At the HSE level, C14H18CuMo4N10O13 (P-1) shows a computed least direct gap of 3.19 eV.
According to r2SCAN+U, Li5O6Pu (C2/m) has an energy above hull of 0.0 meV/atom and a density of 5.53 g/cm³.
At the r²SCAN level, Cu4Si3Sr2Zn (P-4m2) shows a colour CIELAB (L*) of 80, a colour CIELAB (a*) of 0.00, a colour CIELAB (b*) of 9 and a colour CIELAB (C*) of 9.
At the r2SCAN+U level, F4NaNi (P21/c) shows a magnetic moment of 0.2 μB/atom.
At the HSE level, Br6CdCrCs2 (I4/mmm) shows a sizes of the largest moments within atomic spheres (Cr) of 3.57 μB.
According to r²SCAN, Sc3TiCu2 (P4mm) has an interband ε2 (3 eV) of 7.8 and an interband ε2 (5 eV) of 6.6.
According to r²SCAN, AuCaCuY (Amm2) has a formation energy of -0.5 eV/atom.
At the HSE level, Rb3Y3PaSe8 (R-3m) shows a computed least direct gap of 2.06 eV.